When substitutional In at a site 4.6 Å below the Pt(111) surface is calculated with rev-vdW-DF2, the height of In relative to the top atomic plane of the clean surface is -4.53 Å, the off-site relaxation distance of indium is 0.04 Å, the In–Pt NN distance is 2.80 Å, the partial charge on In from Bader analysis is 1.04 e and the maximal displacement magnitude among host atoms is 0.08 Å.
When wz-Al0.83Sc0.17N with a cation-site Ga concentration of 8.33% (zero stress, one Al36Sc8Ga4N48 special quasirandom structure (SQS)) is calculated with DFT (PBEsol), the static dielectric tensor component ε11 = ε22 at constant strain (3 ∥ c) is 9.31 and the low-frequency dielectric constant for E ∥ c, clamped cell is 11.67.
When the 13 O atoms (those within 4 Å of the defect) at an O vacancy (charge 0; the missing O was bonded to 4 In; nearest metals In at 1.9 Å, In at 2.2 Å, In at 2.6 Å, In at 2.7 Å and Zn at 3.2 Å) in amorphous In-Ga-Zn-O (In:Ga:Zn = 2:1:1) is calculated with r2SCAN meta-GGA (remark: not checked against measurements; a learned potential made the glass), the average initial-state O 1s BE shift vs. the same atoms in the defect-free cell is 0.02 eV.
We ran DFT (PBEsol) on ZrO2 in the tetragonal P42/nmc phase with 6.25% anion-site N substitution and compensating vacancies on 3.12% of the O sites (no external stress, supercell composition Zr32O58N4) (remark: not checked against measurements) and found that its mean high-frequency relative permittivity is 5.84.
When Ag on Sc's site in ScAl7N8 in Cm (an ordered alloy) is calculated with r2SCAN meta-GGA, the net atomic charge of Ag from Bader analysis, defect charge state +2 is 0.83 e, the net atomic charge of Ag from Bader analysis, defect charge state +1 is 0.75 e, the net atomic charge of Ag from Bader analysis, defect charge state 0 is 0.67 e and the net atomic charge of Ag from Bader analysis, defect charge state -2 is 0.31 e.
We ran r2SCAN+rVV10 on the reaction [C4H10O3Si]H* + MoO2Cl2 → [C4H10O3Si]MoO2Cl* + HCl at a full inhibitor layer of butyltrihydroxysilane (bound by Si(nBu)(OH)3 + NH2* → SiC4H11O3* + NH3; 3.4 per nm²), less one molecule per cell, on NH2/NH-terminated amorphous Si3N4 (4.3 NH2/nm², 4.3 NH/nm²) (1.16 nm² supercell) (remark: not checked against measurements; its edge-sharing tetrahedra may be unusually reactive; one patch of a glass that a learned potential made; the reference layer relaxed to a lower form; the slab has a lower form) and found that its transition-state energy relative to the separated reactants is -0.19 eV, its ETS − EIS, with the adsorbed state as initial state (IS) is 1.11 eV, its ΔEr for forming the adsorbed products from the non-interacting reactants is -0.37 eV and its reaction energy to the fully separated products, referenced to the separated reactants is -0.26 eV.
When SiHCH3/RuSi(110) (CsCl-type, Ru/Si-terminated) is calculated with r2SCAN+rVV10//rev-vdW-DF2 (remark: the same calculation in rev-vdW-DF2 missed its lab check), the formation energy relative to CH4(g), SiH4(g) and H2(g) is -0.81 eV.
When gaseous FeBr2(CO)4 (name: dibromotetracarbonyliron) is calculated with ωB97M-V without VV10//ωB97X-D3(BJ) (remark: not checked against measurements), the electronic contribution to the mean static polarizability is 18.9 Å³.
When aqueous Ge(SiH3)F2-SiH3 (before any attack on the bond shown by the dash) is calculated with B3LYP-D4/C-PCM, the length of the Ge–Si bond to the leaving group is 2.411 Å.
When the first intermediate in the aqueous oxidation of the Ge-Si bond of Ge(OSiH3)3-SiH3 (a cluster model of SiGe under its native oxide) by HO2⁻ (3 further explicit waters, etchant at 1 mol/L, multistep oxidation; at this point: adduct) is calculated with ωB97M-V/SMD//B3LYP-D4, the Wiberg bond order between the central Ge and the leaving Si is 0.90, the intrinsic atomic orbital partial charge on the central germanium atom is 1.27 e and the IAO partial charge of the leaving silicon atom is 0.42 e.
When a shorted capacitor of wurtzite Al0.67Sc0.33N (0001) between Al(111) electrodes (8 cation planes thick, ordered alloy with zigzag chains of the rarer cation, fcc Al strained to fit the film, abrupt single-domain model, with 1/3 N removed and 1/3 O added for each outermost cation at its top interface, polarized toward the top interface, planes counted from the interface that the polarization points away from) is calculated with r2SCAN+rVV10 (remark: not checked against measurements; an electrode reconstructed), the out-of-plane polar cation–anion displacement in cation layer 7 is 0.48 Å.
We ran r2SCAN meta-GGA on an O atom (bonded to 1 In, 1 Ga and 1 Zn; 3.30 Å from the defect) at an O vacancy holding one H (charge -1; as H on metal; the missing O was bonded to 1 In and 2 Zn; nearest metals Zn at 1.9 Å, Zn at 2.2 Å, In at 2.4 Å, In at 2.8 Å and Zn at 3.1 Å) in amorphous In-Ga-Zn-O (In:Ga:Zn = 2:1:3) (remark: not checked against measurements; a learned potential made the glass; it may ionize in a larger cell; metals trap two of the electrons, and in HSE06 such forms are almost never as stable as charge +1; without the cell's charged background, about 0.2 eV higher per unit of positive charge; with the core hole its sign may differ) and found that its initial-state oxygen 1s core-electron binding energy minus its mean value in the film without defects is -0.56 eV and its initial-state ΔBE(O 1s) vs. the same atom without the defect is -0.33 eV.